Computed values

Calculations on CsKNbSeS₂ (P1̄) with r2SCAN+rVV10 yield a calculated band gap of 1.1 eV.
With DFT-HSE06, we obtain for FeIr₂Pt (P2/m) a calculated band gap of 0.0 eV.